DFT results

the gas-phase dissociative electron attachment e⁻ + isoprene → CH2CHCCH2⁻ + CH3, parent molecule: 2-methyl-1,3-butadiene | PBE0-D3(BJ)//ωB97X-D3(BJ) (remark: not checked against measurements) | 0 K thermochemical limit for the reaction 3.15 eV
gas-phase dissociative electron attachment e⁻ + Sb(OEt) → Sb + OEt⁻ | r2SCAN-D4//ωB97X-D3(BJ) (remark: not checked against measurements) | 0 K thermochemical limit for the reaction 0.88 eV
gas-phase dissociative ionization e⁻ + HfCl(NMe2) → Hf(NMe2) + Cl⁺ + 2 e⁻ | ωB97M-V//ωB97X-D3(BJ) (remark: not checked against measurements; the spin-orbit correction may lower a closed shell slightly too much) | 0 K thermochemical limit for the reaction 18.22 eV
gas-phase ion-pair formation e⁻ + Si(NMe2)4 → Si(NMe2)3⁺ + NMe2⁻ + e⁻ | PBE0-D3(BJ)//ωB97X-D3(BJ) (remark: not checked against measurements) | 0 K thermochemical limit for the reaction 8.57 eV
gas-phase EI fragmentation TaFCl3 + e⁻ → [TaCl3]⁺ + F + 2e⁻ | B2GP-PLYP-D3(BJ)//ωB97X-D3(BJ) (remark: not checked against measurements) | 0 K thermochemical limit for the reaction 13.36 eV
electron-induced cleavage of a free RhH(PF3)2 molecule into neutral RhH(PF3), the PF3⁺ fragment ion and 2 outgoing electrons | PBE0-D3(BJ)//ωB97X-D3(BJ) (remark: not checked against measurements) | 0 K thermochemical limit for the reaction 12.77 eV
the gas-phase ion-pair formation e⁻ + HfCp2Br2 → HfCpBr2⁺ + Cp⁻ + e⁻ | r2SCAN-D4//ωB97X-D3(BJ) (remark: not checked against measurements) | 0 K thermochemical limit for the reaction 8.78 eV
the gas-phase dissociative ionization e⁻ + ScI2(OH) → ScI2⁺ + OH + 2 e⁻ | B2GP-PLYP-D3(BJ)//ωB97X-D3(BJ) (remark: not checked against measurements) | 0 K thermochemical limit for the reaction 12.45 eV
gas-phase dissociative ionization e⁻ + InMe2(vinyl) → InMe(vinyl)⁺ + CH3 + 2 e⁻ | CCSD(T)//ωB97X-D3(BJ) (remark: not checked against measurements) | 0 K thermochemical limit for the reaction 8.67 eV
gas-phase dissociative ionization e⁻ + C6H5I → Ph⁺ + I + 2 e⁻, parent molecule: iodobenzene | B2GP-PLYP-D3(BJ)//ωB97X-D3(BJ) (remark: this method's mean absolute error is over its lab check's limit) | 0 K thermochemical limit for the reaction 11.06 eV
gas-phase ion-pair formation e⁻ + Rh(acac)(C2H4)2 → Rh(acac)(C2H4)⁻ + C2H4⁺ + e⁻, acac: acetylacetonato | r2SCAN-D4//ωB97X-D3(BJ) (remark: not checked against measurements) | 0 K thermochemical limit for the reaction 11.09 eV
the gas-phase dissociative electron attachment e⁻ + SnCl4(NHMe2) → SnCl3(NHMe2)⁻ + Cl | r2SCAN-D4//ωB97X-D3(BJ) (remark: not checked against measurements) | 0 K thermochemical limit for the reaction 0.04 eV
gas-phase EI fragmentation BBr3(CO) + e⁻ → [BBr2(CO)]⁺ + Br + 2e⁻ | ωB97M-V//ωB97X-D3(BJ) (remark: not checked against measurements) | 0 K thermochemical limit for the reaction 10.51 eV
the gas-phase dissociative electron attachment e⁻ + P(NMe2)2 → P(NMe2) + NMe2⁻ | r2SCAN-D4//ωB97X-D3(BJ) (remark: not checked against measurements) | 0 K thermochemical limit for the reaction 2.23 eV
gas-phase EI fragmentation pathway C2H5 + e⁻ → CH3CH + H⁺ + 2e⁻, parent molecule: ethyl radical | B2GP-PLYP-D3(BJ)//ωB97X-D3(BJ) (remark: not checked against measurements; a ground state's spin is unsure) | 0 K thermochemical limit for the reaction 18.11 eV
the gas-phase ion-pair formation e⁻ + IrO2I2 → IrOI2⁺ + O⁻ + e⁻ | r2SCAN-D4//ωB97X-D3(BJ) (remark: not checked against measurements; a ground state's spin is unsure) | 0 K thermochemical limit for the reaction 10.95 eV
electron-induced heterolytic cleavage ReF2 → ReF⁺ + F⁻ in the gas phase | PBE0-D3(BJ)//ωB97X-D3(BJ) (remark: not checked against measurements) | 0 K thermochemical limit for the reaction 10.29 eV
electron-attachment-induced cleavage of vapor-phase NF2Cl into neutral NF2 and the atomic chlorine anion | B2GP-PLYP-D3(BJ)//ωB97X-D3(BJ) (remark: not checked against measurements) | 0 K thermochemical limit for the reaction -2.19 eV
gas-phase dissociative electron attachment e⁻ + Zn(allyl)Cl → Zn(allyl)⁻ + Cl | B2GP-PLYP-D3(BJ)//ωB97X-D3(BJ) (remark: not checked against measurements) | 0 K thermochemical limit for the reaction 3.33 eV
gas-phase dissociative electron attachment e⁻ + IrMe(CO)2 → IrMe(CO)⁻ + CO | PBE0-D3(BJ)//ωB97X-D3(BJ) (remark: not checked against measurements) | 0 K thermochemical limit for the reaction 0.10 eV
the gas-phase dissociative ionization e⁻ + SiMe3(OiPr) → SiMe3 + OiPr⁺ (rearranged) + 2 e⁻ | ωB97M-V//ωB97X-D3(BJ) (remark: not checked against measurements) | 0 K thermochemical limit for the reaction 10.73 eV
the gas-phase dissociative ionization e⁻ + SeHF → SeH⁺ + F + 2 e⁻ | B2GP-PLYP-D3(BJ)//ωB97X-D3(BJ) (remark: not checked against measurements) | 0 K thermochemical limit for the reaction 12.92 eV
gas-phase dissociative ionization e⁻ + Hf(MeCp)2Me(OMe) → Hf(MeCp)2(OMe) + CH3⁺ + 2 e⁻ | B2GP-PLYP-D3(BJ)//ωB97X-D3(BJ) (remark: not checked against measurements) | 0 K thermochemical limit for the reaction 12.58 eV
dissociative electron attachment to gas-phase C2F5CH=CH2 giving F⁻ + CH2CHCF2CF2, parent molecule: 3,3,4,4,4-pentafluoro-1-butene | B2GP-PLYP-D3(BJ)//ωB97X-D3(BJ) (remark: not checked against measurements) | 0 K thermochemical limit for the reaction 1.90 eV